r2SCAN meta-GGA predicts that Bi2 Hf1 Ru2 Zr1 (No. 115) (with the lattice vectors of HfZrRu₂Sb₂) (remark: without LO-TO splitting) has a highest-frequency Γ mode without LO–TO splitting of 208 cm^-1. DFT (PBEsol) gives Sn5CdS6 (C2/m) a mean atomic volume of 23.2 Å³/atom. DFT (PBEsol) gives La1 Ni1 Zn4 (No. 187) an enthalpy of formation of -0.33 eV/atom. r2SCAN meta-GGA predicts that Pd9InSb2 (P-3m1) (remark: without LO-TO splitting) has a highest-frequency Γ mode without LO–TO splitting of 196 cm^-1. r2SCAN+rVV10 predicts that S1 Se7 Ti3 W1 (No. 6) has a mean atomic volume of 21.6 Å³/atom. r2SCAN+D3(BJ) gives Ba1 F4 Hg1 (No. 123) an enthalpy of formation of -2.89 eV/atom. PET-OMat-S (machine-learned potential) gives Ge1 Hf1 Ti1 (No. 46) an incompressibility of 130 GPa. rVV10 predicts that HfTe2 (I4/mmm) has a theoretical band gap E_g of 0.00 eV. r2SCAN meta-GGA gives alpha-Li₂O (uniaxial [001] strain of +1.5%) a strain energy of 1.189 meV/atom and a longitudinal stress in uniaxial tension (+) or compression (−) of 3.182 GPa. HSE12s predicts that B1 Ni1 (No. 194) has a theoretical band gap E_g of 0.00 eV. In the lab, B1 Ni1 (Cmcm) shows a band gap of 0 eV (metallic, no gap). SCAN predicts that cubic perovskite BaSiO₃ (No. 221) has a theoretical smallest valence-to-conduction band gap at the same k-point of 2.229 eV. HSE03 gives fluorite-type CoSi₂ (No. 225) (shear strain of +4.5% between the [110] and [001] directions) (remark: without LO-TO splitting) a highest-frequency Γ mode without LO–TO splitting of 359 cm^-1. HISS gives Al1 Zr2 (No. 140) a mean atomic volume of 21.1 Å³/atom. GAM predicts that Ba2 O1 P2 Sr2 (No. 139) (remark: without LO-TO splitting) has a highest-frequency Γ mode without LO–TO splitting of 320 cm^-1. rev-vdW-DF2 predicts that Mo1 S3 Ta1 Te1 (No. 156) has a DOS within ~0.2 eV of E_F of 0.466 states/eV per atom. r2SCAN meta-GGA gives MgZnI2 (P63/mmc) a mean atomic volume of 43.2 Å³/atom. DD-r2SCANH predicts that Ga2CS (I-42d) has a theoretical smallest valence-to-conduction band gap at the same k-point of 2.792 eV. SevenNet-0 (machine-learned potential) predicts that Mo1 Nb2 Ti1 (No. 225) has a Hill-averaged shear modulus G_H of 7.48 GPa, a Hill-averaged Young's modulus of 22.13 GPa, an elastic stiffness c11 of 210.9 GPa, an elastic stiffness c12 of 161.7 GPa, an elastic stiffness c44 of 2.36 GPa and a Poisson's ratio (Voigt–Reuss–Hill average) of 0.479. r2SCAN meta-GGA predicts that CaMg2NBi (P4/mmm) (on the lattice of CaMg2NSb) has a ⟨d_NN⟩ of 2.420 Å and an avg. NN distance at the Bi site (12 neighbors) of 3.209 Å. MACE-MPA-0 (machine-learned potential) predicts that ScZnGaIn (Pmmm) has an incompressibility of 70 GPa. WC gives Hf2AuCu (P4/mmm) a DOS within ~0.2 eV of E_F of 1.121 states/eV per atom and a mean magnitude of the group velocity on the Fermi surface of 2.698 10⁵ m/s. HSE06 hybrid DFT predicts that Ag2 Cd1 S4 V1 (No. 82) (remark: doubtful) has a theoretical band gap E_g of 0.70 eV. r2SCAN meta-GGA predicts that Co1 Rh2 Ti3 (No. 123) (remark: doubtful) has a mean atomic volume of 14.3 Å³/atom. PET-OMat-S+D3(BJ) (machine-learned potential) predicts that InAl2Se3 (C2/m) has a highest phonon frequency at q = 0 for the cell used in the calculation of 431.7 cm^-1. MACE-MPA-0 (machine-learned potential) gives C1 In2 O1 (No. 166) (remark: without LO-TO splitting) a highest-frequency Γ mode without LO–TO splitting of 499 cm^-1. PBEsol+SOC predicts that Cd1 Fe1 Pt2 (No. 123) has a DOS within ~0.2 eV of E_F of 0.678 states/eV per atom, a maximum spin magnetic moment on a single atom of 3.020 μ_B and a highest atom-resolved orbital moment m_L in absolute value of 0.059 μ_B. r2SCAN-L predicts that C6 Ta5 Zr1 (No. 164) has a DOS within ~0.4 eV of E_F of 0.300 states/eV per atom. optB88-vdW gives As3 Bi1 Cd2 Pb2 (No. 5) a DOS within ~0.2 eV of E_F of 0.122 states/eV per atom. HSEsol predicts that C2 Hf1 Mo1 W1 (No. 160) (with the lattice vectors of HfTiWC₂) has a DOS within ~0.2 eV of E_F of 0.533 states/eV per atom. rVV10 gives Bi3 O2 S3 (No. 139) (under biaxial strain of +2.4% in the (001) plane) a theoretical band gap E_g of 0.23 eV. r2SCANh predicts that Na3 S2 Sb1 Se2 (No. 42) has a mean atomic volume of 24.9 Å³/atom. PET-OMat-S (machine-learned potential) gives Pt1 Ta1 (No. 129) (remark: without LO-TO splitting) a highest-frequency Γ mode without LO–TO splitting of 186 cm^-1.